First-principles data

| Crystal | Method | Remark | Result |
|---|---|---|---|
| Ga-doped Ge with a doping level of 10^20.25 cm⁻³ and a growth temperature of 900 °C | HSE (25% exact exchange in Si, 33% in Ge) | - | acceptor level EA 0.00983 eV |
| magnesium-doped c-GaN with a doping level of 10^15.5 cm⁻³, grown in 10^−1 bar of hydrogen at 900 °C (anion share 1) and post-annealed at 900 °C | VASP (PBEsol with hybrid band edges) | hydrogen from H2 or its compound with the anion, whichever gives it the lower chemical potential | acceptor level EA 0.127 eV |
| Cu₂O grown in a hydrogen ambient (10^−2 bar, 875 °C, anion share 1) with Na at a doping level of 10^18 cm⁻³ and given a post-growth anneal at 600 °C | Our DFT code (r²SCAN) | hydrogen from H2 or its compound with the anion, whichever gives it the lower chemical potential | acceptor level EA 0.145 eV; log10 of the compensating charge concentration in cm⁻³ 16.07 |
| Ga-doped Si with a doping level of 10^19.8 cm⁻³ and a growth temperature of 1100 °C | HSE (25% exact exchange in Si, 33% in Ge) | - | acceptor level EA 0.0513 eV |
| sodium-doped SnSe with a dopant concentration of 10^18.35 cm⁻³, grown at 300 °C and anion share 0.98 | HSE (33% exact exchange) | - | acceptor level EA 0.00300 eV |
| AlSb grown at 850 °C with anion share 1, incorporating 45% AlAs and 10^20.4 beryllium atoms per cm³ | Our DFT code (r²SCAN) | - | acceptor level EA 0.0421 eV |
| GeO₂ grown in a hydrogen ambient (10^0 bar, 1200 °C, anion share 0.9) with In at a doping level of 10^15 cm⁻³ and given a post-growth anneal at 1000 °C | VASP (PBEsol with hybrid band edges) | hydrogen from H2 or its compound with the anion, whichever gives it the lower chemical potential | acceptor level EA 0.112 eV |
| beryllium-doped BAs with a dopant concentration of 10^19 cm⁻³, grown at 900 °C and anion share 0 | HSE (25% exact exchange, 33% in cubic BN) | - | acceptor level EA 0.0488 eV |
| GaAs grown in a hydrogen ambient (10^−3.5 bar, 1000 °C, anion share 0.5) with Be at a doping level of 10^19.9 cm⁻³ and given a post-growth anneal at 350 °C | HSE (33% exact exchange) with charged-cell correction | - | acceptor level EA 0.0205 eV |
| GaN with 25% AlN, doped with 10^16 cm⁻³ Mg, grown at 1050 °C with anion share 1 and 10^0 bar of hydrogen | VASP (PBEsol with hybrid band edges) | hydrogen from H2 or its compound with the anion, whichever gives it the lower chemical potential | acceptor level EA 0.702 eV |
| Ge with 15% Si, doped with 10^19.85 cm⁻³ Ga, grown at 900 °C | HSE (25% exact exchange in Si, 33% in Ge) | - | acceptor level EA 0.0161 eV |
| AlN–GaN alloy (9% GaN) doped with Mg to 10^16.6 cm⁻³, grown at 1125 °C, anion share 1 and a hydrogen partial pressure of 10^0 bar, with a post-growth anneal at 1125 °C | HSE (33% exact exchange) | hydrogen from H2 or its compound with the anion, whichever gives it the lower chemical potential | acceptor level EA 0.868 eV |
| ZnTe, doped with 10^17.8 cm⁻³ P, grown at 900 °C with anion share 0.35 | HSE (33% exchange) with PBEsol spin-orbit shift | - | acceptor level EA 0.0447 eV |
| ZnTe with 10% CdTe, doped with 10^17.85 cm⁻³ As, grown at 1000 °C with anion share 0.5 | HSE (33% exact exchange) with PBEsol spin-orbit shift | - | acceptor level EA 0.0515 eV |
| CuGaO₂ doped to 10^20.6 cm⁻³ with magnesium and prepared at a growth temperature of 520 °C, a copper share of 1 and an anion share of 0.7 | HSE06 with PBEsol spin-orbit and vibrational shifts | - | acceptor level EA 0.452 eV |
| WSe₂ grown at 1100 °C with anion share 0.8, incorporating 5% WS₂ and 10^20.61 tantalum atoms per cm³ | HSE06 with charged-cell correction | - | acceptor level EA 0.153 eV |